Computed values

When interstitial Pd in 3C-SiC [F-43m] (in the lowest form on its migration path) is calculated with DFT-HSE06 (remark: not checked against measurements), the ΔV_rel (q = +1, EF = EV) is 18.4 Å^3 and the defect relaxation volume in charge state +1 at EF = E_CBM is 17.9 Å^3.
We ran DD-r2SCAN on As on Si's site next to C on O's site in alpha-quartz SiO2 [P3221] (in its lowest form at each charge) (remark: not checked against measurements) and found that its defect relaxation volume for q = 0 is 27.9 Å^3.
We ran DFT-PBEsol on interstitial Be in C-type scandium oxide (most stable configuration on the diffusion path) (remark: not checked against measurements) and found that its ΔV_rel (q = +2, EF = EV) is 8.3 Å^3 and its defect relaxation volume in charge state +2 at EF = E_CBM is 10.3 Å^3.
We ran DD-r2SCAN on a Tc substitutional on Ge in rutile germanium dioxide (lowest-energy structure taken separately for each charge) (remark: not checked against measurements) and found that its defect relaxation volume for q = 0 is 5.9 Å^3.
We ran HSEsol on Ge on Al's site next to Mg on Al's site in α-Al2O3 [R-3c] (in its lowest form at each charge) (remark: the pair may not be bound; not checked against measurements) and found that its ΔV_rel (q = -2, EF = EV) is 16.7 Å^3, its defect relaxation volume in charge state -2 at EF = E_CBM is 0.8 Å^3, its biaxial strain coefficient of the formation energy ((001) plane, tensile strain positive) in charge state -2, Fermi energy at the valence-band maximum is -704 meV/%, its strain derivative of the defect formation energy for uniaxial stress along [100] (tensile strain positive), charge state -2, EF at the VBM, minimum over defect orientations is -272 meV/% and its max ∂E_form/∂ε for [100] uniaxial stress, tension positive, maximum taken over orientations, charge state q = -2, εF = VBM is -232 meV/%.
When an Au substitutional on Si in zinc-blende Si0.5Ge0.5 (ordered alloy, lowest-energy configuration for each charge state) is calculated with DD-r2SCAN (remark: the spin is unsure; not checked against measurements), the defect relaxation volume for q = 0 is 5.1 Å^3, the minimum dE_f/dε over defect orientations for biaxial tensile strain in the (001) plane, charge state 0 is -149 meV/%, the largest (most positive or least negative) strain derivative of the formation energy among defect orientations, (001) biaxial tension, q = 0 is 21 meV/%, the strain derivative of the defect formation energy for uniaxial stress along [110] (tensile strain positive), charge state 0, minimum over defect orientations is -116 meV/% and the rate of change of the formation energy with uniaxial-stress tensile strain along [110], q = 0, highest value over orientations is 10 meV/%.
We ran DD-r2SCAN on Mn on Al's site in zinc-blende AlAs [F-43m] (in its lowest form at each charge) (remark: not checked against measurements) and found that its ΔV_rel (q = -1, EF = EV) is 5.5 Å^3, its defect relaxation volume in charge state -1 at EF = E_CBM is 8.5 Å^3, its biaxial strain coefficient of the formation energy ((001) plane, tensile strain positive) in charge state -1, Fermi energy at the valence-band maximum is -28 meV/% and its strain derivative of the defect formation energy under uniaxial tension along [110], charge state -1, Fermi level at the VBM is -14 meV/%.
When a Sb–N defect pair (Sb(Si)–N(i)) in diamond cubic silicon [No. 227] (lowest-energy structure taken separately for each charge) is calculated with DFT-r2SCAN, the ΔV_rel (q = +2, EF = EV) is 19.1 Å^3, the defect relaxation volume in charge state +2 at EF = E_CBM is 13.4 Å^3, the biaxial strain coefficient of the defect formation energy ((001) plane, tensile positive), lowest value over all orientations, charge state +2, Fermi energy at the valence-band edge is -228 meV/%, the largest (most positive) strain derivative of the formation energy among defect orientations, (001) biaxial tension, charge state +2, Fermi level at the valence band maximum is 17 meV/%, the strain derivative of the defect formation energy for uniaxial stress along [110] (tensile strain positive), charge state +2, EF at the VBM, minimum over defect orientations is -118 meV/% and the max ∂E_form/∂ε for [110] uniaxial stress, tension positive, maximum taken over orientations, charge state q = +2, εF = VBM is 78 meV/%.
When a S–Y defect pair (S(O)–Y(Hf)) in m-hafnium oxide (lowest-energy structure taken separately for each charge) is calculated with DFT-HSE06 (remark: not checked against measurements), the ΔV_rel (q = +3, EF = EV) is 17.4 Å^3, the defect relaxation volume in charge state +3 at EF = E_CBM is 17.6 Å^3, the biaxial strain coefficient of the formation energy ((001) plane, tensile strain positive) in charge state +3, Fermi energy at the valence-band maximum is -289 meV/% and the strain derivative of the defect formation energy under uniaxial tension along [100], charge state +3, Fermi level at the VBM is -144 meV/%.
When a Ca–Zr defect pair (Ca(Ga)–Zr(Ga)) in monoclinic gallium oxide (lowest-energy structure taken separately for each charge) is calculated with DFT-HSE06 (remark: not checked against measurements), the ΔV_rel (q = +1, EF = EV) is 21.9 Å^3 and the defect relaxation volume in charge state +1 at EF = E_CBM is 29.3 Å^3.
We ran DFT-HSE06 on a C–Y defect pair (C(O)–Y(Zr)) in ordered Hf0.5Zr0.5O2 [No. 7] (ordered alloy, lowest-energy configuration for each charge state) (remark: not checked against measurements) and found that its ΔV_rel (q = +1, EF = EV) is 9.9 Å^3, its defect relaxation volume in charge state +1 at EF = E_CBM is 11.6 Å^3, its biaxial strain coefficient of the formation energy ((001) plane, tensile strain positive) in charge state +1, Fermi energy at the valence-band maximum is -213 meV/% and its strain derivative of the defect formation energy under uniaxial tension along [100], charge state +1, Fermi level at the VBM is -6 meV/%.
We ran DFT-r2SCAN on Zn on Ga's site next to a vacancy of N in wurtzite GaN [P63mc] (in its lowest form at each charge) (remark: not checked against measurements) and found that its ΔV_rel (q = +2, EF = EV) is 10.8 Å^3, its defect relaxation volume in charge state +2 at EF = E_CBM is 22.2 Å^3, its biaxial strain coefficient of the formation energy ((001) plane, tensile strain positive) in charge state +2, Fermi energy at the valence-band maximum is -263 meV/%, its strain derivative of the defect formation energy for uniaxial stress along [100] (tensile strain positive), charge state +2, EF at the VBM, minimum over defect orientations is -100 meV/% and its max ∂E_form/∂ε for [100] uniaxial stress, tension positive, maximum taken over orientations, charge state q = +2, εF = VBM is -83 meV/%.
When a Nb–Zn defect pair (Nb(Sn)–Zn(Sn)) in rutile tin dioxide (lowest-energy structure taken separately for each charge) is calculated with DD-r2SCAN (remark: not checked against measurements), the defect relaxation volume for q = 0 is 0.5 Å^3.
When a N–Si defect pair (N(O)–Si(Al)) in rhombohedral perovskite lanthanum aluminate (lowest-energy structure taken separately for each charge) is calculated with DFT-HSE06 (remark: rough, as the host's stress is far from linear; not checked against measurements), the ΔV_rel (q = +4, EF = EV) is 15.2 Å^3, the defect relaxation volume in charge state +4 at EF = E_CBM is 9.4 Å^3, the biaxial strain coefficient of the formation energy ((001) plane, tensile strain positive) in charge state +4, Fermi energy at the valence-band maximum is -264 meV/%, the strain derivative of the defect formation energy for uniaxial stress along [100] (tensile strain positive), charge state +4, EF at the VBM, minimum over defect orientations is -185 meV/% and the max ∂E_form/∂ε for [100] uniaxial stress, tension positive, maximum taken over orientations, charge state q = +4, εF = VBM is 36 meV/%.
When interstitial He in ditantalum nitride [No. 162] (alternative low-energy configuration, He coordinated to 4 Ta and 3 N, 1.44 Å from the closest Ta site of the defect-free lattice) is calculated with DFT-r2SCAN (remark: rough, from a coarse k-mesh), the relaxation volume is 5.8 Å^3.
When Ca on Y's site next to F on O's site in cubic Y2O3 [Ia-3] (in its lowest form at each charge) is calculated with HSEsol (remark: not checked against measurements), the defect relaxation volume for q = 0 is 2.3 Å^3, the minimum dE_f/dε over defect orientations for biaxial tensile strain in the (001) plane, charge state 0 is -31 meV/%, the largest (most positive or least negative) strain derivative of the formation energy among defect orientations, (001) biaxial tension, q = 0 is -16 meV/%, the strain derivative of the defect formation energy for uniaxial stress along [110] (tensile strain positive), charge state 0, minimum over defect orientations is -14 meV/% and the rate of change of the formation energy with uniaxial-stress tensile strain along [110], q = 0, highest value over orientations is -3 meV/%.
We ran DFT-r2SCAN on F trapped at a vacancy of C in Ta2C [P-3m1] (F next to 6 Ta) (remark: rough, from a coarse k-mesh) and found that its relaxation volume is 2.3 Å^3.
We ran DFT-HSE06 on Si on Zr's site next to Ti on Zr's site in monoclinic ZrO2 [P21/c] (in its lowest form at each charge) (remark: not checked against measurements) and found that its defect relaxation volume for q = 0 is -3.1 Å^3, its strain derivative of the formation energy in charge state 0 under tensile biaxial strain in the (001) plane is 222 meV/% and its strain coefficient of the formation energy for uniaxial stress along [100], tension positive, charge state q = 0 is 52 meV/%.
When a Si–Si defect pair (Si(In)–Si(In)) in bixbyite indium oxide (lowest-energy structure taken separately for each charge) is calculated with DD-r2SCAN (remark: not checked against measurements), the ΔV_rel (q = +2, EF = EV) is -17.6 Å^3, the defect relaxation volume in charge state +2 at EF = E_CBM is -6.2 Å^3, the biaxial strain coefficient of the defect formation energy ((001) plane, tensile positive), lowest value over all orientations, charge state +2, Fermi energy at the valence-band edge is 86 meV/%, the largest (most positive) strain derivative of the formation energy among defect orientations, (001) biaxial tension, charge state +2, Fermi level at the valence band maximum is 306 meV/%, the strain derivative of the defect formation energy for uniaxial stress along [110] (tensile strain positive), charge state +2, EF at the VBM, minimum over defect orientations is -32 meV/% and the max ∂E_form/∂ε for [110] uniaxial stress, tension positive, maximum taken over orientations, charge state q = +2, εF = VBM is 131 meV/%.
When a Zn–vacancy defect pair (Zn(Cu)–V(Cu)) in cuprite (cuprous oxide) (lowest-energy structure taken separately for each charge) is calculated with DFT-r2SCAN (remark: not checked against measurements), the defect relaxation volume for q = 0 is -19.8 Å^3, the minimum dE_f/dε over defect orientations for biaxial tensile strain in the (001) plane, charge state 0 is 18 meV/%, the largest (most positive or least negative) strain derivative of the formation energy among defect orientations, (001) biaxial tension, q = 0 is 82 meV/%, the strain derivative of the defect formation energy for uniaxial stress along [110] (tensile strain positive), charge state 0, minimum over defect orientations is -15 meV/% and the rate of change of the formation energy with uniaxial-stress tensile strain along [110], q = 0, highest value over orientations is 49 meV/%.
When Zn on Al's site next to a vacancy of Al in wurtzite AlN [P63mc] (in its lowest form at each charge) is calculated with DFT-HSE06 (remark: the spin is unsure; not checked against measurements), the ΔV_rel (q = -1, EF = EV) is 8.1 Å^3, the defect relaxation volume in charge state -1 at EF = E_CBM is 1.1 Å^3, the biaxial strain coefficient of the formation energy ((001) plane, tensile strain positive) in charge state -1, Fermi energy at the valence-band maximum is -263 meV/%, the strain derivative of the defect formation energy for uniaxial stress along [100] (tensile strain positive), charge state -1, EF at the VBM, minimum over defect orientations is -97 meV/% and the max ∂E_form/∂ε for [100] uniaxial stress, tension positive, maximum taken over orientations, charge state q = -1, εF = VBM is -91 meV/%.
We ran DD-r2SCAN on a Ge–Hf defect pair (Ge(La)–Hf(La)) in A-type lanthanum oxide (lowest-energy structure taken separately for each charge) (remark: not checked against measurements) and found that its ΔV_rel (q = +2, EF = EV) is -6.6 Å^3, its defect relaxation volume in charge state +2 at EF = E_CBM is -5.7 Å^3, its biaxial strain coefficient of the formation energy ((001) plane, tensile strain positive) in charge state +2, Fermi energy at the valence-band maximum is 418 meV/%, its strain derivative of the defect formation energy for uniaxial stress along [100] (tensile strain positive), charge state +2, EF at the VBM, minimum over defect orientations is 79 meV/% and its max ∂E_form/∂ε for [100] uniaxial stress, tension positive, maximum taken over orientations, charge state q = +2, εF = VBM is 81 meV/%.
When one added atom of titanium in titanium monosilicide [No. 62] (on a Si site, having kicked out the Si atom) is calculated with DFT-r2SCAN (remark: it's magnetic in only some functionals), the relaxation volume V_rel calculated with a supercell of 192 lattice sites is 25.4 Å^3, the distance from the point-defect atom to the closest silicon atom is 2.35 Å, the Bader charge of the Ti defect atom is 0.80 e and the local magnetic moment of the Ti defect atom, positive when parallel to the cell's total moment is 0.46 Bohr magnetons.
When interstitial Zr in cubic BAs [F-43m] (in the lowest form on its migration path) is calculated with DFT-HSE06 (remark: not checked against measurements), the defect relaxation volume for q = 0 is 28.6 Å^3.